Simulation summary

- Cu₂CdSnS₃Se (space group P1): r²SCAN relative energy taking the Cm atomic ordering with 67% unlike-species pairs as zero 4.030 meV per atom
- Ag2CdSiSTe3 (space group Cm), Cm order with 50% unlike pairs: PBEsol+D3 (remark: doubtful: it includes the strain energy of another functional's geometry) relative energy taking the Cm atomic ordering with 67% unlike-species pairs as zero 6.630 meV per atom
- CdIn₂SnAs₃P (space group Cm), Cm-ordered, unlike-pair fraction 50%: r²SCAN relative energy taking the Cm atomic ordering with 67% unlike-species pairs as zero 12.50 meV per atom
- Cu₂CdGeSeS₃ (space group P1), P1-ordered, unlike-pair fraction 67%: GGA-PBEsol relative energy taking the Cm atomic ordering with 67% unlike-species pairs as zero 13.27 meV per atom
- ordered Cd₀.₄Zn₀.₆Se₀.₂S₀.₂Te₀.₆ (space group Cm): Stillinger-Weber (force field) relative energy taking the Cm atomic ordering with 67% unlike-species pairs as zero -3.805 meV per atom
- CuHg₂GaSe₃S (space group P1): MACE-MPA-0 (machine-learned potential) relative energy taking the Cm atomic ordering with 67% unlike-species pairs as zero -10.75 meV per atom
- ordered Mg₀.₂₅Hg₀.₂₅Zn₀.₅Te₀.₂₅Se₀.₇₅ (space group Cm), Cm-ordered, unlike-pair fraction 50%: r²SCAN relative energy taking the Cm atomic ordering with 67% unlike-species pairs as zero -6.302 meV per atom
- Mg₂AgGaTe₃Se (space group Cm), Cm-ordered, unlike-pair fraction 50%: r²SCAN relative energy taking the Cm atomic ordering with 67% unlike-species pairs as zero 18.52 meV per atom
- CdZn2HgSe3Te (space group Cm), Cm order with 50% unlike pairs: r²SCAN relative energy taking the Cm atomic ordering with 67% unlike-species pairs as zero 7.621 meV per atom